Calculated properties

At the HISS level, a nearest-neighbor S$_{C}$–V$_{C}$ pair in diamond (carbon) (μ$_{tot}$(q = 0) = 0 μB, μ$_{tot}$(q = -1) = 1 μB) (remark: such values missed their lab check) shows a full width at half maximum of the emission band at 0 K for electron capture at charge 0 of 0.35 eV and a spectral width of the emission at T = 0 K (h⁺ capture, initial q = -1) of 0.34 eV.